| Formula | Symmetry | Functional | Result |
|---|---|---|---|
| Sr8Ag2Si | Cm | r2SCAN meta-GGA | mean atoms-in-molecules (AIM) basin volume for Sr 33.6 Å^3; mean atoms-in-molecules (AIM) basin volume for Ag 67.2 Å^3; mean atoms-in-molecules (AIM) basin volume for Si 57.8 Å^3 |
| LaAgSe<sub>2</sub>O<sub>8</sub> | #164 | r2SCAN meta-GGA | ΔH<sub>f</sub> -1.3 eV per atom |
| TaSr<sub>2</sub>Na<sub>3</sub>S<sub>6</sub> | #12 | r2SCAN meta-GGA | mean atoms-in-molecules (AIM) basin volume for Na 9.8 Å^3; mean atoms-in-molecules (AIM) basin volume for Sr 18.3 Å^3; mean atoms-in-molecules (AIM) basin volume for Ta 12.3 Å^3; mean atoms-in-molecules (AIM) basin volume for S 33.9 Å^3 |
| NbMoPd4 | Pmmm | r2SCAN meta-GGA | Fermi-level density of states 0.63 per eV per atom |